When the reaction Ga(C2H5)3(g) → Ga(C2H5)2* + C2H5* (dissociative adsorption; Ga(C2H5)2 goes to the N atom and C2H5 to the Al atom) at two bonded surface atoms (bare Al and bare N) on clean AlN(11-20) slab (slab area 1.07 nm² per cell) is calculated with rev-vdW-DF2//r2SCAN+rVV10 (remark: not checked against measurements), the adsorption energy before reaction (negative if bound) is -2.40 eV and the reaction energy (from the separated reactants to the product) is -2.04 eV.
When the etch step (*Si)2(*SiH)SiH + H2O2(g) → (*Si)2SiH(OH) + *SiH(OH) (H2O2 breaking the Si-Si dimer bond; biaxially strained by -2%) on (2×1) Si(100) with one hydrogen atom chemisorbed on each atom of the surface dimers (supercell cross-section 1.14 nm²) is calculated with RPBE//r2SCAN+rVV10 (remark: not checked against measurements), the adsorption energy before reaction (negative if bound) is 0.11 eV and the reaction energy (from the separated reactants to the product) is -4.27 eV.
We ran r2SCAN+rVV10 on the reaction Ta(NMe2)5 → Ta(NMe2)4* + NMe2* (dissociative adsorption) on uncovered Ge(100)-p(2×2) with buckled surface dimers (periodic surface cell, 1.28 nm²) (remark: not checked against measurements) and found that its adsorption energy before reaction (negative if bound) is -1.38 eV, its reaction energy (from the separated reactants to the product) is -1.91 eV and its reaction energy (from the separated reactants to the product, at the best site found) is -2.11 eV.
When the ligand transfer O* + GeF4 → O-GeF3* + F*, which hands F to a top Mo atom (originally bonded to 6 O) on bare (010) face of alpha-phase MoO3 (1.29 nm^2 surface supercell) is calculated with RPBE//r2SCAN+rVV10 (remark: not checked against measurements; the slab may be too thin), the adsorption energy before reaction (negative if bound) is 0.36 eV and the reaction energy (from the separated reactants to the product) is 1.36 eV.
We ran ωB97M-V//r2SCAN+rVV10 with a CCSD(T) cluster correction on the ligand transfer F* + SiCl2(CH3)2 → Cl* + SiFCl(CH3)2, which hands Cl to a top Si atom (originally bonded to 3 N and 1 F) on β-Si3N4(0001) with 6.0 F and 6.0 NH per nm² (1.50 nm² cell) (remark: not checked against measurements) and found that its adsorption energy before reaction (negative if bound) is -0.45 eV, its reaction energy (from the separated reactants to the separated products) is 0.17 eV, its reaction energy (from the separated reactants to the adsorbed products, before desorption) is -0.38 eV and its desorption energy of the gaseous product is 0.55 eV.
When the ligand transfer F* + SiCl3(CH3) → Cl* + SiFCl2(CH3), which hands Cl to a top Al atom (originally bonded to 5 F) on α-AlF3(01-12) at its fivefold site (1.92 nm² cell) is calculated with RPBE//r2SCAN+rVV10 (remark: not checked against measurements), the adsorption energy before reaction (negative if bound) is 0.24 eV and the reaction energy (from the separated reactants to the adsorbed products, before desorption) is 0.80 eV.
We ran HSE06-D3(BJ)//r2SCAN+rVV10 with a ωB97M-V cluster correction on the reaction Zn-O-H* + LaCp3 → Zn-O-La(C5H5)2* + CpH (next cycle's ligand exchange; following O-H* + ZnMe2 → O-ZnMe* + CH4 and then O-ZnMe* + H2O → O-Zn(OH)* + CH4; the grafted Zn is bonded to one O and one OH of the surface) on (101) surface of α-cristobalite SiO2 with 4.9 Q³ silanols per nm² (slab area 1.63 nm² per cell) (remark: not checked against measurements; includes a rearrangement of the surface; other bonds change too) and found that its adsorption energy before reaction (negative if bound) is -1.70 eV.
When the reaction H2 → H* + H* (dissociative adsorption) on InAs(110) surface without adsorbates (periodic surface cell, 1.57 nm²) is calculated with r2SCAN+rVV10 (remark: not checked against measurements), the adsorption energy before reaction (negative if bound) is -0.08 eV, the reaction energy (from the separated reactants to the product) is 0.43 eV and the reaction energy (from the separated reactants to the product, at the best site found) is 0.07 eV.
We ran r2SCAN+rVV10 on the etch step HBr(g) → Br (on 1 Ti) + H (on 1 O), with the surface's Ti-F formed (HBr splitting its H-Br bond, starting over Ti and O) on fluorinated TiO2(anatase)(001), 4.7 nm⁻² terminal F (1.28 nm^2 surface supercell) (remark: not checked against measurements) and found that its adsorption energy before reaction (negative if bound) is -0.30 eV and its reaction energy (from the separated reactants to the product) is -0.85 eV.
We ran rev-vdW-DF2//r2SCAN+rVV10 on the reaction NH3(g) + CH3* → NH2* + CH4(g) (exchange with a surface group; the molecule's H atom bonds to the surface group's C atom, and the rest of the molecule stays on the surface) at a surface Al atom next to Ga on otherwise H-covered GaN(0001) (H on three top atoms in four, a neighbouring Ga bears H, 1.05 nm² cell) (remark: not checked against measurements) and found that its adsorption energy before reaction (negative if bound) is -1.77 eV, its reaction energy (from the separated reactants to the separated products) is -1.06 eV, its reaction energy (from the separated reactants to the adsorbed products, before desorption) is -1.30 eV and its desorption energy of the gaseous product is 0.23 eV.
When the ligand transfer F* + Htfac → tfac* + HF (tfac = trifluoroacetylacetonate), which hands tfac to a top Ga atom (originally bonded to 3 F and 2 O) on fluorinated β-Ga2O3(010), with 11.6 F per nm² (1.37 nm² cell) is calculated with RPBE//r2SCAN+rVV10 (remark: not checked against measurements; the surface is metastable, as it has a lower form), the adsorption energy before reaction (negative if bound) is -0.14 eV, the reaction energy (from the separated reactants to the separated products) is 0.38 eV and the reaction energy (from the separated reactants to the separated products, in the surface's lowest form found) is 0.31 eV.
When the reaction O-H* + InMe3 → O-InMe2* + CH4 (first ligand exchange) on GaN(0001), with OH on three in four of the top Ga atoms and H2O on the rest (1.05 nm² cell) is calculated with r2SCAN+rVV10 (remark: not checked against measurements; other bonds change too; the polar slab has an unscreened field), the adsorption energy before reaction (negative if bound) is -0.97 eV, the reaction energy (from the separated reactants to the separated products) is -2.17 eV, the reaction energy (from the separated reactants to the adsorbed products, before desorption) is -2.38 eV and the desorption energy of the gaseous product is 0.21 eV.
We ran r2SCAN+rVV10 on the reaction BCl3(g) + H* → BCl2* + HCl(g) (exchange with a surface group; the two bonds swap partners) at a surface Sn atom next to Ge on Ge(001)-2x1:H (periodic surface cell, 2.56 nm²) (remark: not checked against measurements) and found that its adsorption energy before reaction (negative if bound) is -0.41 eV, its reaction energy (from the separated reactants to the separated products) is 0.60 eV, its reaction energy (from the separated reactants to the adsorbed products, before desorption) is 0.36 eV and its desorption energy of the gaseous product is 0.24 eV.
We ran ωB97M-V//r2SCAN+rVV10 on the reaction O-Sn(iPr)(NMe2)2* + H2O → O-Sn(iPr)(NMe2)(OH)* + HNMe2 (co-reactant's ligand exchange; following O-H* + Sn(iPr)(NMe2)3 → O-Sn(iPr)(NMe2)2* + HNMe2; the grafted Sn is bonded to one O of the surface) on hydroxylated bixbyite In2O3(111) surface with a bridging OH density of 3.4 nm⁻² (periodic surface cell, 1.78 nm²) (remark: not checked against measurements) and found that its adsorption energy before reaction (negative if bound) is -0.73 eV, its reaction energy (from the separated reactants to the separated products) is 0.30 eV, its reaction energy (from the separated reactants to the separated products, at the best site found) is -0.07 eV, its reaction energy (from the separated reactants to the adsorbed products, before desorption) is -1.15 eV and its desorption energy of the gaseous product is 1.45 eV.
When the reaction Ga(CH3)3(g) + H* → Ga(CH3)2* + CH4(g) (exchange with a surface group; the two bonds swap partners) at a surface Ge atom next to Si on 2×1-reconstructed silicon (001) surface passivated with hydrogen (slab area 2.36 nm² per cell) is calculated with HSE06-D3(BJ)//r2SCAN+rVV10 with a ωB97M-V cluster correction (remark: not checked against measurements), the adsorption energy before reaction (negative if bound) is -0.48 eV, the reaction energy (from the separated reactants to the separated products) is -1.14 eV, the reaction energy (from the separated reactants to the adsorbed products, before desorption) is -1.31 eV and the desorption energy of the gaseous product is 0.18 eV.
When the ligand transfer O* + COCl2 → O-COCl* + Cl*, which hands Cl to a top Hf atom (originally bonded to 6 O) on clean (-111) facet of m-HfO2 (1.31 nm^2 surface supercell) is calculated with RPBE//r2SCAN+rVV10 (remark: not checked against measurements), the adsorption energy before reaction (negative if bound) is 0.19 eV, the reaction energy (from the separated reactants to the product) is -1.38 eV and the reaction energy (from the separated reactants to the product, at the best site found) is -1.50 eV.